Simulation summary

Task: estimate the WC result for InAuSn (space group F-43m).
Answer: V/N 24.1 A^3/atom